DFT results

1. layered hexagonal AlN alloyed with Zn and Ti (8.33% and 8.33% of the cation sublattice, respectively), flat layers imposed, clamped to the wurtzite phase's (0001) plane at -3% biaxial strain, one quasi-random Al40Zn4Ti4N48 cell: PBEsol (remark: not checked against measurements) a-axis lattice constant 3.050 Å, lattice parameter c 4.652 Å
2. rock salt ZnO with Na on 8.33% of the cation sites and compensating vacancies on 4.17% of the O sites, stress-free, one quasi-random Zn44Na4O46 cell: r2SCAN (remark: not checked against measurements) a-axis lattice constant 4.288 Å